compound & symmetry & case & method & remark & IP [eV] \\
\hline
KLiS & P4/nmm & (100) face, 12.8 Å film & r2SCAN+rVV10 & - & 4.27 \\
BaBiS2F & P4/nmm & (100) face, 4.2 Å film & r2SCAN & - & 5.88 \\
ZrSnS4 & - & neutral antisite tin on the zirconium sublattice in a sheet, 36-atom cell & LDA & - & 6.88 \\
Bi2SSe2 & - & sheet & HSE06 & doubtful & 6.80 \\
Sb2SSeTe & - & neutral antisite selenium on the sulfur sublattice (site 2 of 2) in a sheet, 20-atom cell & PBEsol & - & 5.06 \\
InSb3STe5 & Cm & two-dimensional crystal, 1 layer & HISS & doubtful & 5.50 \\
Gd2Ge2O7 & C2/m & (110) face, 5.5 Å film & r2SCAN & - & 6.66 \\
RbLi2F3 & I4/mmm & (100) face, 5.8 Å film & HSE06 & - & 8.20 \\
Ag2ZnSiO4 & I-4 & (100) face, 4.9 Å film & r2SCAN & - & 5.62 \\
LaPtI & - & tellurium on the iodine site in a sheet, 1 in 8 & r2SCAN & doubtful & 4.90 \\
Mg8SiSn3 & Pm-3m & (111) face, 11.5 Å film & HISS & - & 3.61 \\
AgHg2InS4 & Cm & (010) surface, 4.1 Å film & PBEsol & - & 5.83 \\
CsAcS2 & R-3m & (11-20) surface, 8.9 Å film & HLE17 & - & 5.01 \\
In5GaSe3S3 & Cm & two-dimensional crystal, 2 layers & r2SCAN+D3(BJ) & doubtful & 6.04 \\
LuTaO4 & C2/m & (001) face, 13.4 Å film & PBEsol & - & 7.45 \\
RbAuCdS2 & Pcca & (001) face, 3.5 Å film & PBEsol & - & 4.93 \\